Simulation summary

| compound | symmetry | system | functional | calculated energy band gap [eV] |
|---|---|---|---|---|
| In₂GaAl₃P₆ | P31m | - | evGW0@PBEsol | 2.26 |
| SiSn | P63mc | -0.5% biaxial strain in the (0001) plane | DSH | 0.94 |